{"formula": "monoclinic HfO2", "case": "(S_O–Ti_Hf) defect complex, charge -2, spin 1, on the O site with 3 Hf at a mean 2.08 Å, about C1 symmetry, nucleus: O with 3 Hf at 2.10 to 2.15 Å and 1 Ti at 2.22 Å, 2.22 Å from the atom with the most spin", "xc": "r2SCAN on HSE06 geometries", "remark": "the sign means little, as η is near 1", "¹⁷O CQ [MHz]": 0.62}
{"formula": "α-Al2O3", "sg": "R-3c", "case": "interstitial Ir, charge 0, spin 1/2, about C1 symmetry, nucleus: O with 4 Al at 1.90 to 2.00 Å and 1 Ir at 2.48 Å, 2.48 Å from the atom with the most spin", "xc": "DD-PBE0 on HSE06 geometries", "remark": "this charge is never the stable one; the sign means little, as η is near 1", "¹⁷O CQ [MHz]": -1.43}
{"formula": "monoclinic ZrO2", "sg": "P21/c", "case": "Tc on Zr's site, charge +2, spin 1/2, about C1 symmetry, nucleus: O with 1 Tc at 1.97 Å and 3 Zr at 2.23 to 2.38 Å, 1.97 Å from the atom with the most spin", "xc": "r2SCAN on HSE06 geometries", "¹⁷O CQ [MHz]": -4.73, "spin-up minus spin-down electron count in the atom's Voronoi cell [electrons]": 0.024}